compound	symmetry	measured	theory	result
SrS	Pm-3m	SrS (NaCl structure, Fm-3m): smallest direct gap = 4.83 eV (2 K, at X)	HSE06 hybrid DFT	theoretical E_g (direct) 2.84 eV
As2Sb4Te3	P-3m1	-	r2SCAN+rVV10	mass per unit volume 6.41 g/cc; decomposition energy (negative if stable) 29 meV atom⁻¹; DOS at the Fermi level 0.05 per eV per atom
C2NbV	R-3m	-	r2SCAN meta-GGA	bulk modulus 286 GPa
CaO6SnY2	P1	-	GGA-PBE	E_form -2.9 eV/atom